| Crystal | System | Theory | Remark | Defect formation energy (q = 0) [eV] | Defect formation energy (q = -1) [eV] |
|---|---|---|---|---|---|
| amorphous TiO2 | Al substituting for Ti (Al_{Ti}), site average, EF − EV = 0, elemental references: fcc Al, omega-phase Ti | r²SCAN | the same calculation in HSE06 failed its lab check; a learned potential made the glass | 2.96 | 3.26 |